Calculated properties

Task: estimate the MACE-MPA-0+D3(BJ) (machine-learned potential) result for BiSSbTe2 (space group #10).
Answer: G_VRH 18.41 GPa, VRH Young's modulus 46.47 GPa, highest Γ-point phonon frequency of the simulation cell 230.5 cm^-1, enthalpy of mixing ΔH_mix from the R-3m end members Bi2Te2S and Sb2Te2S 1.053 meV atom⁻¹ and ν_VRH 0.262